Calculated properties

Hf2IrMn3 (#166), (11-20) in-plane biaxial strain of -2% | r2SCAN (remark: not the ground state) | density of states within about 0.2 eV of the Fermi level: 0.707 states/eV per atom | spin polarisation near the Fermi level: 3.36 % | largest spin moment on one atom: 3.083 μB | energy relative to the unstrained cell: 12.93 meV/atom | mean in-plane stress, positive in tension: -6.063 GPa
CoMo4Nb (#35) | TPSS | density of states within about 0.2 eV of the Fermi level: 0.769 states/eV per atom